formula	symmetry	functional	remark	ΔE_mix vs. Fm-3m RbI and Fm-3m RbF [meV/atom]
FIRb2	P4/mmm	PET-OMAD-S (machine-learned potential)	doubtful: the cell and its end members may not have kept one structure	239.1